DFT results

| Formula | System | Method | Remark | Initial-state gallium 1s core-electron binding energy minus its mean value in the film without defects [eV] | Initial-state Ga 1s core-level shift (CLS) from the same atom's binding energy in the pristine structure [eV] |
|---|---|---|---|---|---|
| In-Ga-Zn oxide (amorphous, 4:2:3 metal atomic ratio) | Ga atom (bonded to 5 O; 3.43 Å from the defect) at an O vacancy (charge 0; the missing O was bonded to 3 In and 1 Zn; nearest metals In at 1.9 Å, In at 2.2 Å, Zn at 2.3 Å, In at 2.3 Å and Zn at 3.2 Å) | DFT-r2SCAN | not checked against measurements; a learned potential made the glass; it may ionize in a larger cell; with the core hole its sign may differ | 0.36 | 0.19 |
| In-Ga-Zn oxide (amorphous, 3:1:1 metal atomic ratio) | Ga atom (bonded to 4 O; to 5 O without the defect; 2.01 Å from the defect) at an O vacancy (charge +2; the missing O was bonded to 1 In and 2 Ga; nearest metals Ga at 2.0 Å, In at 2.1 Å, Ga at 2.3 Å, Zn at 2.7 Å and In at 3.4 Å) | DFT-r2SCAN | not checked against measurements; a learned potential made the glass; without the cell's charged background, about 0.2 eV higher per unit of positive charge; with the core hole its sign may differ | 0.63 | 0.47 |
| amorphous-phase Ga2O3 | Ga atom (bonded to 6 O; 3.57 Å from the defect) at interstitial H (charge -1; as H on metal; nearest metals Ga at 1.6 Å, Ga at 2.0 Å, Ga at 2.7 Å, Ga at 2.8 Å and Ga at 3.2 Å) | DFT-r2SCAN | not checked against measurements; a learned potential made the glass; usually not the lowest form at this charge; without the cell's charged background, about 0.2 eV higher per unit of positive charge; with the core hole its sign may differ | -0.08 | -0.11 |
| a-InGaZnO4 obtained at a quenching rate of 270 K ps⁻¹ | Ga atom (bonded to 5 O; 3.61 Å from the defect) at interstitial H (charge -1; as a hydroxyl; nearest metals Ga at 2.2 Å, In at 2.6 Å, In at 2.6 Å, Zn at 2.9 Å and In at 3.4 Å) | DFT-r2SCAN | not checked against measurements; a learned potential made the glass; it may ionize in a larger cell; metals trap two of the electrons, and in HSE06 such forms are almost never as stable as charge +1; without the cell's charged background, about 0.2 eV higher per unit of positive charge; with the core hole its sign may differ | 0.58 | 0.00 |
| amorphous In-Ga-Zn oxide (In:Ga:Zn = 5:1:3) | Ga atom (neighbours O at 1.89, 1.91, 1.98 and 2.11 Å; H at 1.61 Å; nearest metal In at 2.99 Å; 1.61 Å from the defect) at an O vacancy holding one H (charge -1; as H on metal; the missing O was bonded to 1 Ga and 2 Zn; nearest metals In at 1.6 Å, In at 1.8 Å, Zn at 1.9 Å, Zn at 3.5 Å and In at 3.6 Å) | DFT-r2SCAN | not checked against measurements; a learned potential made the glass; it may ionize in a larger cell; metals trap two of the electrons, and in HSE06 such forms are almost never as stable as charge +1; without the cell's charged background, about 0.2 eV higher per unit of positive charge; with the core hole its sign may differ | 0.59 | 0.36 |
| In-Ga-Zn oxide (amorphous, 1:3:2 metal atomic ratio) | Ga atom (bonded to 4 O; 3.94 Å from the defect) at interstitial H (charge -1; as a hydroxyl; nearest metals Zn at 2.2 Å, Ga at 2.5 Å, Ga at 2.7 Å, In at 2.8 Å and Ga at 3.0 Å) | DFT-r2SCAN | not checked against measurements; a learned potential made the glass; it may ionize in a larger cell; metals trap two of the electrons, and in HSE06 such forms are almost never as stable as charge +1; includes a lasting rearrangement of the glass; without the cell's charged background, about 0.2 eV higher per unit of positive charge; with the core hole its sign may differ | 0.19 | -0.02 |
| amorphous In-Ga oxide (In:Ga = 3:1) | Ga atom (with a share of the trapped electrons; neighbours O at 1.85, 1.89 and 1.90 Å; nearest metal In at 2.50 Å; 2.46 Å from the defect) at interstitial H (charge -1; as a hydroxyl; nearest metals Ga at 2.5 Å, Ga at 2.5 Å, In at 2.5 Å, In at 2.6 Å and In at 2.7 Å) | DFT-r2SCAN | not checked against measurements; a learned potential made the glass; metals trap two of the electrons, and in HSE06 such forms are almost never as stable as charge +1; without the cell's charged background, about 0.2 eV higher per unit of positive charge; with the core hole its sign may differ | 0.32 | 0.29 |
| In-Ga-Zn oxide (amorphous, 1:1:4 metal atomic ratio) | Ga atom (bonded to 4 O; 2.72 Å from the defect) at an O vacancy holding two H (charge 0; as two H on metals; the missing O was bonded to 1 In and 3 Zn; nearest metals Zn at 1.9 Å, Zn at 2.1 Å, Zn at 2.3 Å, In at 2.6 Å and Zn at 3.1 Å) | DFT-r2SCAN | not checked against measurements; a learned potential made the glass; with the core hole its sign may differ | -0.21 | 0.04 |
| amorphous Ga-Zn oxide (Ga:Zn = 1:5) | Ga atom (bonded to 4 O; 2.92 Å from the defect) at interstitial H (charge -1; as H on metal; nearest metals Zn at 1.6 Å, Zn at 1.8 Å, Zn at 2.6 Å, Ga at 2.9 Å and Zn at 3.2 Å) | DFT-r2SCAN | not checked against measurements; a learned potential made the glass; usually not the lowest form at this charge; without the cell's charged background, about 0.2 eV higher per unit of positive charge; with the core hole its sign may differ | -0.08 | -0.10 |
| amorphous In-Ga-Zn oxide (In:Ga:Zn = 2:1:2) | Ga atom (bonded to 4 O; to 5 O without the defect; 2.43 Å from the defect) at an O vacancy holding one H (charge +1; as H on metal; the missing O was bonded to 2 In, 1 Ga and 1 Zn; nearest metals Zn at 1.9 Å, In at 2.2 Å, Ga at 2.4 Å, In at 2.6 Å and Zn at 3.1 Å) | DFT-r2SCAN | not checked against measurements; a learned potential made the glass; without the cell's charged background, about 0.2 eV higher per unit of positive charge; with the core hole its sign may differ | 0.01 | 0.16 |
| amorphous In-Ga oxide (In:Ga = 1:5) | Ga atom (bonded to 5 O; to 4 O without the defect; 2.44 Å from the defect) at an O vacancy (charge +2; the missing O was bonded to 3 Ga; nearest metals Ga at 1.7 Å, Ga at 2.1 Å, Ga at 2.2 Å, Ga at 2.4 Å and Ga at 3.2 Å) | DFT-r2SCAN | not checked against measurements; a learned potential made the glass; without the cell's charged background, about 0.2 eV higher per unit of positive charge; with the core hole its sign may differ | -0.48 | -0.23 |
| non-crystalline Ga-Zn oxide of metal composition Ga:Zn = 5:1 | Ga atom (bonded to 4 O; 3.94 Å from the defect) at interstitial H (charge -1; as H on metal; nearest metals Zn at 1.7 Å, Ga at 1.7 Å, Zn at 3.1 Å, Ga at 3.2 Å and Zn at 3.2 Å) | DFT-r2SCAN | not checked against measurements; a learned potential made the glass; usually not the lowest form at this charge; includes a lasting rearrangement of the glass; without the cell's charged background, about 0.2 eV higher per unit of positive charge; with the core hole its sign may differ | -0.27 | -0.29 |
| non-crystalline Ga-Zn oxide of metal composition Ga:Zn = 2:1 | Ga atom (bonded to 4 O; 2.80 Å from the defect) at an O vacancy holding two H (charge +2; as one H on metal and a hydroxyl; the missing O was bonded to 3 Ga; nearest metals Ga at 1.6 Å, Ga at 2.0 Å, Ga at 2.3 Å, Zn at 3.1 Å and Ga at 3.2 Å) | DFT-r2SCAN | not checked against measurements; a learned potential made the glass; without the cell's charged background, about 0.2 eV higher per unit of positive charge; with the core hole its sign may differ | 0.63 | 0.38 |
| non-crystalline Ga-Zn oxide of metal composition Ga:Zn = 1:1 | Ga atom (bonded to 4 O; 2.14 Å from the defect) at an O vacancy (charge 0; the missing O was bonded to 2 Ga and 1 Zn; nearest metals Ga at 1.4 Å, Zn at 1.8 Å, Ga at 2.1 Å, Ga at 3.3 Å and Zn at 3.3 Å) | DFT-r2SCAN | not checked against measurements; a learned potential made the glass; with the core hole its sign may differ | -0.48 | -0.27 |
| non-crystalline Ga-Zn oxide of metal composition Ga:Zn = 1:2 | Ga atom (bonded to 4 O; 3.00 Å from the defect) at an O vacancy holding one H (charge +1; as H on metal; the missing O was bonded to 4 Zn; nearest metals Zn at 1.8 Å, Zn at 2.0 Å, Zn at 2.5 Å, Zn at 3.0 Å and Ga at 3.0 Å) | DFT-r2SCAN | not checked against measurements; a learned potential made the glass; without the cell's charged background, about 0.2 eV higher per unit of positive charge; with the core hole its sign may differ | -0.47 | -0.22 |
| In-Ga-Zn oxide (amorphous, 1:1:2 metal atomic ratio) | Ga atom (neighbours O at 1.82, 1.85 and 1.89 Å; H at 1.56 Å; nearest metal Ga at 2.97 Å; 1.56 Å from the defect) at interstitial H (charge -1; as H on metal; nearest metals Ga at 1.6 Å, Zn at 2.1 Å, Ga at 2.6 Å, Zn at 2.7 Å and Ga at 3.1 Å) | DFT-r2SCAN | not checked against measurements; a learned potential made the glass; usually not the lowest form at this charge; without the cell's charged background, about 0.2 eV higher per unit of positive charge; with the core hole its sign may differ | 0.01 | -0.15 |
| In-Ga-Zn oxide (amorphous, 1:3:6 metal atomic ratio) | Ga atom (bonded to 4 O; 2.86 Å from the defect) at an O vacancy (charge +2; the missing O was bonded to 1 In, 2 Ga and 1 Zn; nearest metals Zn at 2.3 Å, In at 2.6 Å, Ga at 2.8 Å, Ga at 2.9 Å and Ga at 3.1 Å) | DFT-r2SCAN | not checked against measurements; a learned potential made the glass; without the cell's charged background, about 0.2 eV higher per unit of positive charge; with the core hole its sign may differ | -0.01 | -0.13 |
| In-Ga-Zn oxide (amorphous, 1:2:1 metal atomic ratio) | Ga atom (bonded to 4 O; 3.29 Å from the defect) at interstitial H (charge +1; as a hydroxyl; nearest metals Ga at 2.4 Å, In at 2.6 Å, In at 2.7 Å, In at 2.9 Å and In at 3.0 Å) | DFT-r2SCAN | not checked against measurements; a learned potential made the glass; without the cell's charged background, about 0.2 eV higher per unit of positive charge; with the core hole its sign may differ | 0.39 | 0.15 |
| amorphous In-Ga oxide (In:Ga = 1:1) | Ga atom (neighbours O at 1.82, 1.88, 1.94, 2.00 and 2.01 Å; nearest metal Ga at 2.99 Å; 2.38 Å from the defect) at interstitial H (charge +1; as a hydroxyl; nearest metals Ga at 2.4 Å, Ga at 2.5 Å, In at 2.5 Å, In at 2.6 Å and Ga at 3.1 Å) | DFT-r2SCAN | not checked against measurements; a learned potential made the glass; without the cell's charged background, about 0.2 eV higher per unit of positive charge; with the core hole its sign may differ | 0.13 | 0.33 |
| In-Ga-Zn oxide (amorphous, 1:4:1 metal atomic ratio) | Ga atom (bonded to 4 O; 3.33 Å from the defect) at an O vacancy holding one H (charge -1; as H on metal; the missing O was bonded to 1 In and 2 Ga; nearest metals Ga at 1.7 Å, In at 1.8 Å, Ga at 2.3 Å, Ga at 3.2 Å and Ga at 3.3 Å) | DFT-r2SCAN | not checked against measurements; a learned potential made the glass; metals trap two of the electrons, and in HSE06 such forms are almost never as stable as charge +1; without the cell's charged background, about 0.2 eV higher per unit of positive charge; with the core hole its sign may differ | 0.07 | 0.17 |
| non-crystalline In-Ga oxide of metal composition In:Ga = 1:2 | Ga atom (bonded to 4 O; 3.15 Å from the defect) at interstitial H (charge -1; as H on metal; nearest metals Ga at 1.5 Å, In at 3.0 Å, In at 3.0 Å, Ga at 3.1 Å and Ga at 3.2 Å) | DFT-r2SCAN | not checked against measurements; a learned potential made the glass; usually not the lowest form at this charge; without the cell's charged background, about 0.2 eV higher per unit of positive charge; with the core hole its sign may differ | 0.01 | -0.01 |
| non-crystalline In-Ga oxide of metal composition In:Ga = 2:1 | Ga atom (bonded to 4 O; 3.51 Å from the defect) at an O vacancy (charge +2; the missing O was bonded to 3 In and 1 Ga; nearest metals In at 2.1 Å, Ga at 2.1 Å, In at 2.4 Å, In at 2.7 Å and Ga at 3.1 Å) | DFT-r2SCAN | not checked against measurements; a learned potential made the glass; without the cell's charged background, about 0.2 eV higher per unit of positive charge; with the core hole its sign may differ | 0.67 | 0.58 |
| In-Ga-Zn oxide (amorphous, 2:1:1 metal atomic ratio) | Ga atom (bonded to 4 O; 2.61 Å from the defect) at interstitial H (charge +1; as a hydroxyl; nearest metals In at 2.6 Å, Ga at 2.6 Å, In at 2.7 Å, Ga at 2.8 Å and In at 2.8 Å) | DFT-r2SCAN | not checked against measurements; a learned potential made the glass; without the cell's charged background, about 0.2 eV higher per unit of positive charge; with the core hole its sign may differ | 0.46 | 0.13 |
| In-Ga-Zn oxide (amorphous, 10:1:1 metal atomic ratio) | Ga atom (bonded to 4 O; 2.85 Å from the defect) at interstitial H (charge -1; as a hydroxyl; nearest metals In at 2.5 Å, In at 2.8 Å, In at 2.8 Å, Ga at 2.8 Å and Zn at 2.9 Å) | DFT-r2SCAN | not checked against measurements; a learned potential made the glass; it may ionize in a larger cell; metals trap two of the electrons, and in HSE06 such forms are almost never as stable as charge +1; includes a lasting rearrangement of the glass; without the cell's charged background, about 0.2 eV higher per unit of positive charge; with the core hole its sign may differ | -0.19 | -0.07 |
| In-Ga-Zn oxide (amorphous, 2:2:1 metal atomic ratio) | Ga atom (neighbours O at 1.84, 1.92, 1.95, 2.02 and 2.17 Å; nearest metal Zn at 3.08 Å; 2.49 Å from the defect) at interstitial H (charge +1; as a hydroxyl; nearest metals Ga at 2.5 Å, Zn at 2.6 Å, In at 2.8 Å, In at 2.8 Å and In at 3.0 Å) | DFT-r2SCAN | not checked against measurements; a learned potential made the glass; without the cell's charged background, about 0.2 eV higher per unit of positive charge; with the core hole its sign may differ | 0.45 | 0.51 |